F-terminated Si(100)-(2×1) (one F per dimer atom), surface F atom (bonded to Si of the adsorbate; 0.3 Å above the adsorbate-free surface's top heavy atom) beside reacted SiHCl3 (split into Cl2FHSi (with F from the slab, with no bond to the surface) and Cl (on Si)), surface coverage 0.85 nm⁻²; r²SCAN+rVV10 (remark: other products may be lower); F–Si bond length to the adsorbate 1.59 Å
hafnon (HfSiO4), F-on-O substitution paired with a Ti-on-Hf substitution (F_{O}–Ti_{Hf}), Cs geometry, charge q = +1; RPBE at r²SCAN's lattice; F-Si bond distance at the defect site 1.662 Å
bare C54-TiSi2(001), F atom (bonded to Si; one of 2 alike) of intact adsorbed SiF4, coverage 0.64 per nm²; r²SCAN+rVV10 (remark: the thin slab distorts; the surface is metastable, as it has a lower form; a bond of the surface opens); d_F-Si 1.58 Å; vertical distance above the highest heavy atom of the adsorbate-free surface 3.3 Å
alpha-quartz SiO2, F-on-O substitution paired with a Si vacancy (F_{O}–V_{Si}), charge state +1, C1 symmetry; HSE06 at r²SCAN's lattice (remark: further local modes may be missing); F–Si bond length at the defect (72-site supercell, single k-point) 1.567 Å; O-O bond distance at the defect in a 72-site cell with one k-point 1.430 Å
4H-SiC, F-on-C substitution paired with a C vacancy (F_{C}–V_{C}), 4H structure, charge state +3, defect point group C1; HSE06 at r²SCAN's lattice; minimum F-Si bond distance at the defect site 1.834 Å
clean CoSi2(111) surface with Si–Co–Si trilayer termination, F atom (bonded to Si of the surface) of reacted SiF4 (split into F3Si (on Co) and F (on Si)), surface coverage 0.91 nm⁻²; r²SCAN+rVV10 (remark: other products may be lower); F(adsorbate)-Si(surface) bond distance 1.61 Å; vertical distance above the highest heavy atom of the adsorbate-free surface 1.5 Å
bare Ru(0001), F atom (bonded to Si, and to Ru of the surface) of intact adsorbed SiMe3F, coverage 0.99 per nm²; r²SCAN+rVV10 (remark: at best metastable, as a reacted form is lower); d_F-Si 1.65 Å; F(adsorbate)-Ru(surface) bond distance 2.36 Å; vertical distance above the highest heavy atom of the adsorbate-free surface 2.4 Å
(100)-oriented Si0.5Ge0.5 in the 2×1 dimer reconstruction with one chemisorbed H at every dimer atom, F atom (bonded to Si of the surface) of reacted NF3 (split into F2N (on Ge) and F (on Si)), surface coverage 0.82 nm⁻²; r²SCAN+rVV10 (remark: one random arrangement of the alloy; other products may be lower); F(adsorbate)-Si(surface) bond distance 1.61 Å; vertical distance above the highest heavy atom of the adsorbate-free surface 1.0 Å